Computed values

P substituting for Si at the coincidence interface of B20 CoSi(001) with N-terminated TiN(111), substituting on the most compressed Si site, one solute atom per 1.15 nm², matched at 6:15 surface cells, rotated by 0°, TiN strained by 1.5% and -2.4%
functional: r2SCAN
remark: not checked against measurements; an idealized interface, with no sites tried inside the TiN; r2SCAN probably overstates its magnetism; may not be fully relaxed; the host has moments that may be an artifact; the interface was relaxed in a higher electronic state
segregation energy relative to a substitutional site in bulk CoSi (negative = favorable segregation): -0.09 eV